- Ge2HoRh (Immm, orthorhombic): r2SCAN meta-GGA free-carrier plasma energy without interband screening 3.31 eV, lowest of the three principal unscreened plasma energies 1.97 eV, lowest bulk plasmon energy 17.15 eV, solar absorptance αs (opaque) 49 %, light transmittance τv of a 10 nm layer 27 %, width of the photon-energy range with hyperbolic dispersion 0.00 eV
- Ca2CuRhN2 (Pmmm): r2SCAN meta-GGA Bader partial charge averaged over Ca sites 1.45 e, Bader partial charge averaged over Cu sites 0.23 e, Bader partial charge averaged over Rh sites -0.15 e, Bader partial charge averaged over N sites -1.49 e
- PdPtSb6 (C2/m, monoclinic): r2SCAN+rVV10 total DOS at the Fermi energy calculated with SOC 0.59 per eV per atom
- Ba2CuO6Pt (P-3m1, trigonal): r2SCAN meta-GGA ΔHf -1.6 eV per atom
- CaRu2PN (Cmcm): r2SCAN meta-GGA real part of the dielectric constant at a wavelength of 633 nm 2.4, dielectric loss factor ε″ at 633 nm wavelength 22
- GdO8SmV2 (I-4m2, tetragonal): r2SCAN meta-GGA Bader partial charge averaged over Sm sites 2.29 e, Bader partial charge averaged over Gd sites 2.26 e, Bader partial charge averaged over V sites 2.27 e, Bader partial charge averaged over O sites -1.13 e
- Al3Ga3Mg2 (Pmmm, orthorhombic): r2SCAN meta-GGA K0 64 GPa
- AgAl4Pd3Y2 (P-4m2, tetragonal): r2SCAN meta-GGA (remark: metallic, and in good metals electrons carry most of the heat) bulk/shear modulus ratio 6.77, speed of sound (longitudinal) 4.55 km/s, transverse acoustic velocity 1.60 km/s, vm 1.82 km/s, Debye temperature 204 K, minimum lattice thermal conductivity 0.61 W/mK